Simulation summary

a single Cu adatom at an A step (with a square microfacet), with Ta in every second site of its edge, of Cu(111) was studied in transition-state theory on r2SCAN+rVV10 (remark: this method missed its lab check on barriers; the added element's arrangement is assumed; only a scale, as the barrier is under 3 kT), where its rate constant k(25 °C) per path for terrace hops equals 1.4e+11 s⁻¹, its rate constant k(100 °C) per path for terrace hops equals 2.4e+11 s⁻¹, its rate constant k(250 °C) per path for terrace hops equals 4.4e+11 s⁻¹ and its rate constant k(400 °C) per path for terrace hops equals 6.1e+11 s⁻¹.
Within transition-state theory on rev-vdW-DF2//r2SCAN+rVV10 (no better than guessing on published processes), the initial uptake of RuO4 after the inhibitor aniline (100 Pa; a layer with a one-molecule gap in each cell wherever it stays) on bare Ru(0001) versus amorphous SiO2 with 4.1 OH per nm² (precursor at 10 Pa) (remark: this method missed its lab check on sticking probabilities; first steps on ideal surfaces, not a film's selectivity; one patch of a glass that a learned potential made; the limits are for a further step that takes 1 s or no time; the slab has a lower form; this approach missed its lab check on selectivity; uptake on Ru(0001) may be too high) is found to have a lower bound on log10 of the ratio of uptake rates, Ru(0001) to SiO2, at 150 °C of 12.2, a lower bound on log10 of the ratio of uptake rates, Ru(0001) to SiO2, at 250 °C of 10.7, a lower bound on log10 of the ratio of uptake rates, Ru(0001) to SiO2, at 350 °C of 9.6, an orders of magnitude by which uptake on Ru(0001) is faster than on SiO2 at 150 °C, upper limit of 24.7, an orders of magnitude by which uptake on Ru(0001) is faster than on SiO2 at 250 °C, upper limit of 23.1 and an orders of magnitude by which uptake on Ru(0001) is faster than on SiO2 at 350 °C, upper limit of 21.9.
The reaction Mo(acac)2* + Hacac(g) → Mo(acac)3* + 0.5 H2(g) at the added Mo atom (originally bonded to 4 Mo) on (110) surface of molybdenum with one adatom (cell area 1.75 nm²) was studied in RPBE//r2SCAN+rVV10 (remark: not checked against measurements; a state may be metastable), where its reaction energy of ligand uptake equals -0.69 eV.
Within RPBE//rev-vdW-DF2, the reaction AlH(CH3)2Br* + ScBr2* → AlH(CH3)Br* + Sc(CH3)Br2* on Al/Sc-terminated Al3Sc(111) (remark: this method puts whole depositions too far uphill) is found to have a ΔEr (each adsorbed species calculated separately) of -0.02 eV.